Computed values

* LiBrF6 (R-3m): rMS-RPBEl formation energy from the elements -1.23 eV/atom
* Sc3GaAlN5 (R3m), uniaxial strain ε = -3% along [0001]: r2SCAN meta-GGA static dielectric constant κ 11.3
* chalcopyrite AgGaS2 (I-42d), -3% biaxial strain in the (110) plane: DFT (PBEsol) E_strain 13.43 meV per atom, mean in-plane normal stress in the tension-positive convention -3.395 GPa
* Ru3Al2Si (P4/mmm), fixed Co3Al2Si cell: r2SCAN meta-GGA lowest q = 0 optical phonon frequency ν_opt (minus sign if imaginary) 155.3 cm^-1
* Sr2HfO4 (Pbam), biaxial ε_∥ = +1.5%, (001) plane: HSE06 hybrid DFT (remark: without LO-TO splitting) highest optical phonon frequency at Γ 632 cm^-1
* MgHf2C (R3m): optB86b-vdW N(E) within ~0.2 eV of E_F 0.641 states/eV per atom, Fermi velocity averaged over the Fermi surface 3.328 10⁵ m/s
* monoclinic HfO2 (P21/c), +1.12% shear strain between [001] and [010]: r2SCAN meta-GGA E_strain 0.457 meV per atom, shear stress τ 1.132 GPa
* TaPt (P4/mmm): r2SCAN+SOC N(E) within ~0.2 eV of E_F 0.519 states/eV per atom
* YMg5 (P6/mmm): DFT (PBEsol) formation energy from the elements 0.02 eV/atom
* CsRbSr2Bi2 (P4mm): PET-MAD-S 1.6 (machine-learned potential) c44 5.18 GPa, ν_VRH 0.240, v_L (polycrystal) 2.323 km s⁻¹, S-wave velocity of the polycrystalline material 1.358 km s⁻¹, elastic-constant Debye temperature T_D 122.4 K
* FeIr7 (Fm-3m): BEEF-vdW (remark: not the ground state) cell volume per atom 14.4 Å³/atom
* HfMoTi2N4 (Pmm2): OFR2 N(E) within ~0.2 eV of E_F 0.486 states/eV per atom
* BaSr2O3 (P-3m1): PBEsol+D3(BJ) CBM effective mass 0.53 m0
* ZrSiO4 (I41/amd): DFT (PBEsol) formation energy from the elements -3.25 eV/atom [experiment: formation enthalpy -2033.4 kJ/mol, or -3.5125 eV/atom (zircon, 298 K)]
* Mg3Hf2TiIr3Ga3 (Imm2), +3.6% biaxial strain in the (001) plane: DFT (PBEsol) (remark: doubtful) mean clamped-ion dielectric constant 21.04, direction-averaged n(0) 4.587
* Ga5SbAs4 (I-4m2): HSE06 hybrid DFT CBM effective mass 0.05 m0